DFT results

1. AlGa3P4 (P-43m, cubic): PET-OMat-S (machine-learned potential) ΔH_mix relative to AlP (F-43m) and GaP (F-43m) 0.785 meV/atom